Simulation summary

DFT-r2SCAN gives a neutral scandium vacancy in AsO8Sc2V [#119] (Sc-rich growth conditions, 2c site at fractional coordinates (0, 0.5, 0.25)) an unrelaxed defect formation energy of 17.30 eV and a change in net magnetisation of 1 μB.

DFT-r2SCAN predicts that a neutral nitrogen vacancy in NSc3Zn [#221] (N-rich chemical potentials) has an unrelaxed defect formation energy of 5.08 eV and a change in net magnetisation of 0.0 μB.

DFT-r2SCAN predicts that a neutral oxygen vacancy in monoclinic 6H-perovskite Ba3CaIr2O9 (Wyckoff site 8f, x = 0.23, y = 0.26, z = 0.25, O-rich chemical potential) has an unrelaxed defect formation energy of 3.54 eV and a change in net magnetisation of 3 μB.

DFT-r2SCAN predicts that a neutral oxygen vacancy in alpha-Gd2Mo3O12 (Wyckoff site 8f, x = 0.11, y = 0.21, z = 0.41, O-rich chemical potential) has an unrelaxed defect formation energy of 4.97 eV and a change in net magnetisation of 0.0 μB.

DFT-r2SCAN predicts that a neutral silicon vacancy in SiZr3 [#86] (Si-rich chemical potentials) has an unrelaxed defect formation energy of 4.08 eV and a change in net magnetisation of 0.0 μB.

DFT-r2SCAN gives a neutral tin vacancy in Ru4Sn6Y [#121] (Wyckoff position 8i (0.17, 0.17, 0.71), Sn-rich limit) an unrelaxed defect formation energy of 3.80 eV and a change in net magnetisation of 0.0 μB.

r2SCAN+rVV10 gives a neutral aluminum vacancy in Al2Te5 [#12] (Al-rich chemical potentials) an unrelaxed defect formation energy of 3.32 eV and a change in net magnetisation of 1 μB.

DFT-r2SCAN gives a neutral indium vacancy in In2PtSr [#63] (In-rich chemical potentials) an unrelaxed defect formation energy of 1.83 eV and a change in net magnetisation of 0.0 μB.

r2SCAN+rVV10 gives a neutral arsenic vacancy in ordered InAs0.5P0.5 [#122] (As-rich chemical potentials) an unrelaxed defect formation energy of 3.09 eV.

r2SCAN+U predicts that a neutral O vacancy in CaFeO3 [Pnma] (site 8d at 0.21 0.54 0.71, O-rich) has an unrelaxed defect formation energy of 2.53 eV and a change in net magnetisation of 2 μB.

DFT-r2SCAN gives a neutral Cs vacancy in Cs2AcPuO6 [Fm-3m] (Cs-rich) an unrelaxed defect formation energy of 4.93 eV.

DFT-r2SCAN predicts that a neutral yttrium vacancy in fergusonite NbO4Y [#15] (Y-rich chemical potentials) has an unrelaxed defect formation energy of 17.17 eV and a change in net magnetisation of 1 μB.

DFT-r2SCAN predicts that a neutral Gd vacancy in GdRe4Si2 [Pnnm] (Gd-rich) has an unrelaxed defect formation energy of 5.03 eV and a change in net magnetisation of 7.1 μB.

DFT-r2SCAN predicts that a neutral boron vacancy in BCo2 [#140] (B-rich chemical potentials) has an unrelaxed defect formation energy of 1.34 eV and a change in net magnetisation of 1.2 μB.

DFT-r2SCAN gives a neutral phosphorus vacancy in AgO4PZn [#14] (P-rich chemical potentials) an unrelaxed defect formation energy of 15.84 eV and a change in net magnetisation of 1 μB.

DFT-r2SCAN gives a neutral Cu vacancy in thiospinel CuIr2S4 [Fd-3m] (Cu-rich) an unrelaxed defect formation energy of 1.56 eV and a change in net magnetisation of 0.0 μB.

DFT-r2SCAN predicts that a neutral aluminum vacancy in AgAlHg2S4 [#121] (Al-rich chemical potentials) has an unrelaxed defect formation energy of 6.71 eV and a change in net magnetisation of 1 μB.

DFT-r2SCAN predicts that a neutral O vacancy in BaBiO3 [Pm-3m] (O-rich) (remark: Another defect let the crystal relax to a form that is 4 meV per atom lower, so the crystal may be unstable, though in a metal so small a gain may come from the sampling of k-points) has an unrelaxed defect formation energy of 2.38 eV.

DFT-r2SCAN gives a neutral platinum vacancy in CaPtSn [#62] (Pt-rich chemical potentials) an unrelaxed defect formation energy of 2.30 eV and a change in net magnetisation of 0.0 μB.

DFT-r2SCAN predicts that a neutral S vacancy in Cd3ZnS4 [P-43m] (S-rich) has an unrelaxed defect formation energy of 3.86 eV and a change in net magnetisation of 0.0 μB.

DFT-r2SCAN predicts that a neutral cobalt vacancy in CoFe3 [#123] (Co-rich chemical potentials) has an unrelaxed defect formation energy of 2.96 eV and a change in net magnetisation of -1.6 μB.

DFT-r2SCAN gives a neutral Se vacancy in Al5P3Se3 [Pmm2] (site 1b at 0 0.5 0.25, Se-rich) an unrelaxed defect formation energy of 3.45 eV and a change in net magnetisation of 0.0 μB.

DFT-r2SCAN predicts that a neutral sulfur vacancy in wurtz-kesterite Ag2S4SiZn (Wyckoff 2a, (x, y, z) = (0.41, 0.32, 0.27), S-rich chemical potentials) has an unrelaxed defect formation energy of 3.80 eV and a change in net magnetisation of 0.0 μB.

DFT-r2SCAN gives a neutral aluminum vacancy in Al12W [#204] (Al-rich chemical potentials) an unrelaxed defect formation energy of 1.94 eV and a change in net magnetisation of 0.0 μB.

DFT-r2SCAN predicts that a neutral yttrium vacancy in MgYZn [#189] (Y-rich chemical potentials) has an unrelaxed defect formation energy of 2.95 eV.

r2SCAN+rVV10 predicts that a neutral P vacancy in Ba4P3 [Pbam] (site 4f at 0 0.5 0.1, P-rich) has an unrelaxed defect formation energy of 2.64 eV and a change in net magnetisation of 1 μB.

DFT-r2SCAN predicts that a neutral oxygen vacancy in Hf2La2O7 [#4] (Wyckoff 2a, (x, y, z) = (0.46, 0.73, 0.52), O-rich chemical potentials) has an unrelaxed defect formation energy of 6.83 eV and a change in net magnetisation of 0.0 μB.

r2SCAN+rVV10 gives a neutral Ga vacancy in YGaS3 [Ama2] (Ga-rich) an unrelaxed defect formation energy of 5.89 eV and a change in net magnetisation of 1 μB.

DFT-r2SCAN predicts that a neutral nitrogen vacancy in NTaZr [#129] (N-rich chemical potentials) has an unrelaxed defect formation energy of 3.99 eV and a change in net magnetisation of 0.0 μB.

DFT-r2SCAN gives a neutral Ti vacancy in L12 TiPt3 [Pm-3m] (Ti-rich) an unrelaxed defect formation energy of 2.73 eV and a change in net magnetisation of 0.0 μB.

DFT-r2SCAN gives a neutral In vacancy in LaAuIn [P-62m] (In-rich) an unrelaxed defect formation energy of 1.95 eV.

DFT-r2SCAN predicts that a neutral silicon vacancy in two-layer pseudowollastonite (CaO3Si) [#15] (in the silicon-rich limit, 4e position at fractional coordinates 0, 0.84, 0.25) has an unrelaxed defect formation energy of 15.47 eV and a change in net magnetisation of 2 μB.